r²SCAN+rVV10 gives a surface O atom (bonded to H and Ga, and to Zn of the adsorbate; donating an H bond to O; level with the adsorbate-free surface's top heavy atom) beside intact adsorbed ZnEt2 on amorphous InGaZnO4 with 6.9 OH per nm² (coverage 0.43 per nm²) (remark: one small patch, and a learned potential made the glass; the surface is metastable, as it has a lower form) a bond length O-H of 0.98 Å, a bond length O-Ga of 1.81 Å, a bond length O-Zn (to the adsorbate) of 2.13 Å and a hydrogen-bond length from H to its acceptor (donated to O) of 1.94 Å.
r²SCAN+rVV10 gives a surface O atom (bonded to H and 2 Hf, and to Zn of the adsorbate; 0.2 Å above the adsorbate-free surface's top heavy atom) beside the adsorbed product of the step O-H* + ZnEt2 → O-ZnEt* + C2H6 on monoclinic HfO2(001) hydroxylated to 7.6 bridged OH groups/nm² (areal coverage of 0.95 per square nanometer) (remark: the product may have lower forms) a bond length O-H of 0.96 Å, a shortest bond length O-Hf of 2.18 Å, a longest bond length O-Hf of 2.35 Å and a bond length O-Zn (to the adsorbate) of 2.08 Å.
r²SCAN+rVV10 gives a surface O atom (bonded to H and Zn; accepting an H bond from O; 0.6 Å above the adsorbate-free surface's top heavy atom) beside the adsorbed product of the step OH* + H2O2 → OOH* + H2O on hydroxylated wurtzite ZnO(0001), with 5.6 bridging OH per nm² (coverage 0.92 per nm²) (remark: the slab has an unscreened polarization field; the product may have lower forms) a bond length O-H of 0.96 Å, a bond length O-Zn of 1.93 Å and a hydrogen-bond length from H to its acceptor (accepted from O) of 1.49 Å.
r²SCAN+rVV10 predicts that an O atom (in C11H20O2; bonded to H and C; donating an H bond to O) of reacted 2,2,6,6-tetramethyl-3,5-heptanedione (enol) (inserted into a surface Si-N bond) on amorphous Si3N4 with 4.3 NH2 and 4.3 NH per nm² (coverage 0.43 per nm²) (remark: one small patch, and a learned potential made the glass; the surface is metastable, as it has a lower form; other products may be lower) has a bond length O-H of 0.98 Å, a bond length O-C of 1.36 Å, a hydrogen-bond length from H to its acceptor (donated to O) of 1.71 Å and a height above the adsorbate-free surface's top heavy atom of 1.1 Å.
r²SCAN+rVV10 gives a surface O atom (bonded to H, and to C of the adsorbate; accepting an H bond from O, donating an H bond to O; 1.4 Å above the adsorbate-free surface's top heavy atom) beside reacted acetone (turned into C3H7O2 (with OH from the slab, on Ti)) on TiO2(001) (anatase, hydroxylated, terminal OH at 4.7 nm⁻²) (areal coverage of 0.78 per square nanometer) (remark: the real surface's full reconstruction is left out; other products may be lower) a bond length O-H of 0.97 Å, a bond length O-C (to the adsorbate) of 1.42 Å, a hydrogen-bond length from H to its acceptor (accepted from O) of 1.67 Å and a hydrogen-bond length from H to its acceptor (donated to O) of 2.07 Å.
r²SCAN+rVV10 gives a surface O atom (bonded to H and 2 La; accepting an H bond from O, donating an H bond to Cl; level with the adsorbate-free surface's top heavy atom) beside reacted SiHCl3 (split into Cl2HSi (on O) and Cl (on La)) on hydroxylated hexagonal La2O3(0001) (10.0 OH/nm²) (areal coverage of 0.83 per square nanometer) (remark: one of several forms of this termination; the surface is metastable, as it has a lower form; other products may be lower) a bond length O-H of 0.97 Å, a shortest bond length O-La of 2.44 Å, a longest bond length O-La of 2.60 Å, a hydrogen-bond length from H to its acceptor (accepted from O) of 1.51 Å and a hydrogen-bond length from H to its acceptor (donated to Cl) of 2.51 Å.
r²SCAN+rVV10 predicts that a surface O atom (bonded to H and 2 Al, and to Zr of the adsorbate; donating an H bond to O; 1.2 Å below the adsorbate-free surface's top heavy atom) beside intact adsorbed Zr(NEtMe)4 on amorphous Al2O3 with 7.2 OH per nm² (coverage 0.45 per nm²) (remark: one small patch, and a learned potential made the glass; the surface is metastable, as it has a lower form; at best metastable, as a reacted form is lower; a bond of the surface opens) has a bond length O-H of 1.00 Å, a shortest bond length O-Al of 1.92 Å, a longest bond length O-Al of 1.97 Å, a bond length O-Zr (to the adsorbate) of 2.57 Å and a hydrogen-bond length from H to its acceptor (donated to O) of 1.69 Å.
r²SCAN+rVV10 gives an O atom (bonded to H and C, and to Mo of the surface) of intact adsorbed 2,2,6,6-tetramethyl-3,5-heptanedione (enol) on clean Mo(110) surface (areal coverage of 0.65 per square nanometer) a bond length O-H of 0.97 Å, a bond length O-C of 1.48 Å, a bond length O-Mo (to the surface) of 2.29 Å and a height above the adsorbate-free surface's top heavy atom of 2.0 Å.
r²SCAN+rVV10 predicts that a surface O atom (bonded to H, and to Zr of the adsorbate; donating an H bond to Cl; level with the adsorbate-free surface's top heavy atom) beside reacted ZrCl4 (split into Cl3HOZr (with OH from the slab, on O) and Cl (on Ge)) on (OH + H)/Ge(100)-(2×1) (one pair per dimer, all OH on one side of the row) (areal coverage of 0.78 per square nanometer) (remark: other products may be lower) has a bond length O-H of 0.97 Å, a bond length O-Zr (to the adsorbate) of 1.92 Å and a hydrogen-bond length from H to its acceptor (donated to Cl) of 2.24 Å.
r²SCAN+rVV10 predicts that a surface O atom (bonded to H and Ta, and to Zr of the adsorbate; donating an H bond to O; 1.2 Å below the adsorbate-free surface's top heavy atom) beside the adsorbed product of the step O-H* + Zr(NEtMe)4 → O-Zr(NEtMe)3* + HNEtMe on amorphous Ta2O5 surface with OH at an areal density of 4.7 nm⁻² (areal coverage of 0.79 per square nanometer) (remark: one small patch, and a learned potential made the glass; the surface is metastable, as it has a lower form; the product may have lower forms) has a bond length O-H of 0.99 Å, a bond length O-Ta of 2.06 Å, a bond length O-Zr (to the adsorbate) of 2.11 Å and a hydrogen-bond length from H to its acceptor (donated to O) of 1.86 Å.
r²SCAN+rVV10 predicts that an O atom (in C2H4O2; bonded to H and C) of reacted acetic acid (inserted into a surface Si-Si bond) on clean Si(111)-(2×2) adatom–rest-atom surface (areal coverage of 0.65 per square nanometer) (remark: the real surface's full reconstruction is left out; other products may be lower) has a bond length O-H of 0.98 Å, a bond length O-C of 1.38 Å and a height above the adsorbate-free surface's top heavy atom of 1.4 Å.